Computed values

Q: What does PBEsol on r2SCAN geometries give for a germanium interstitial (Geᵢ) in iridium monosilicide [Pnma, orthorhombic] (remark: not checked against measurements; a lower, disordered structure isn't counted; it pushes an atom of Si off its site)?
A: The Ge defect formation energy (reference: elemental bulk Ge) is 2.48 eV.

Q: What does PBEsol on r2SCAN geometries give for a single interstitial Hf atom in a-Si₃N₄ (for q = 0, averaged over cells with only the lowest-energy site of each counted) (remark: not checked against measurements; a learned potential made the glass; the guest binds to a flaw of the glass in some cells; this method may prefer other sites)?
A: The formation energy in the Hf-rich limit (bulk Hf reference) is -0.58 eV and the dissolution energy with respect to a free Hf atom is -7.64 eV.

Q: What does DFT (r2SCAN) give for an extra Nb atom in hydrogenated amorphous silicon carbonitride (SiCN:H) with 39% H (charge +1, Fermi level at mid-gap, mean over cells' lowest sites) (remark: not checked against measurements; the glass is a bond-switching model)?
A: The formation energy in the Nb-rich limit (bulk Nb reference) is 2.61 eV and the dissolution energy with respect to a free Nb atom is -3.81 eV.

Q: What does RPBE on r2SCAN geometries give for silicon-site yttrium (YSi) in tungsten silicide [I4/mmm, tetragonal] (chemical potentials bounded by the elemental phases or spontaneous vacancy formation, competing compounds not considered) (remark: not checked against measurements; may not be converged with the cell's size)?
A: The solution energy of Y under W-rich conditions, relative to bulk Y is 2.87 eV and the solution energy of Y under Si-rich conditions, relative to bulk Y is 3.32 eV.

Q: What does r2SCAN+rVV10 on r2SCAN geometries give for an extra Au atom in amorphous Si2N2O (charge -1, Fermi level at mid-gap, mean over cells' lowest sites) (remark: not checked against measurements; a learned potential made the glass)?
A: The formation energy in the Au-rich limit (bulk Au reference) is 1.55 eV and the dissolution energy with respect to a free Au atom is -2.27 eV.

Q: What does DFT (r2SCAN) give for V on Ta's site in Ta2AlC [P63/mmc] (remark: not checked against measurements)?
A: The defect formation energy of dissolved V, chemical potentials fixed by bulk V and bulk Ta is 0.19 eV.

Task: estimate the PBEsol on r2SCAN geometries result for an extra Si atom in amorphous Ru46W28N26 (relaxed from the largest voids, mean over sites) (remark: not checked against measurements; a learned potential made the glass; the glass settled further at some sites).
Answer: formation energy in the Si-rich limit (bulk Si reference) -0.73 eV

Task: estimate the RPBE on r2SCAN geometries result for iridium-site yttrium (YIr) in iridium dioxide [P4₂/mnm, tetragonal] (chemical potentials bounded by the elemental phases or spontaneous vacancy formation, competing compounds not considered) (remark: not checked against measurements).
Answer: solution energy of Y under Ir-rich conditions, relative to bulk Y -5.88 eV and solution energy of Y under O-rich conditions, relative to bulk Y -7.71 eV

Q: What does optB86b-vdW on r2SCAN geometries give for Cr on Si's site in RuSi [Pm-3m] (rich limits set by the pure elements or spontaneous vacancies, ignoring other compounds) (remark: not checked against measurements)?
A: The solution energy of Cr under Ru-rich conditions, relative to bulk Cr is 0.37 eV and the solution energy of Cr under Si-rich conditions, relative to bulk Cr is 0.97 eV.

Q: What does PBEsol on r2SCAN geometries give for a palladium interstitial (Pdᵢ) in trimolybdenum silicide [Pm3̄n, cubic] (remark: not checked against measurements)?
A: The Pd defect formation energy (reference: elemental bulk Pd) is 5.89 eV.

Task: estimate the optB86b-vdW on r2SCAN geometries result for Fe on Ir's site in IrAl [Pm-3m] (remark: not checked against measurements; may not be converged with the cell's size).
Answer: defect formation energy of dissolved Fe, chemical potentials fixed by bulk Fe and bulk Ir 0.56 eV

Q: What does RPBE on r2SCAN geometries give for nitrogen-site germanium (GeN) in tantalum mononitride [P6̄2m, hexagonal] (chemical potentials bounded by the elemental phases or spontaneous vacancy formation, competing compounds not considered) (remark: not checked against measurements; may not be converged with the cell's size)?
A: The solution energy of Ge under Ta-rich conditions, relative to bulk Ge is 4.46 eV and the solution energy of Ge under N-rich conditions, relative to bulk Ge is 6.43 eV.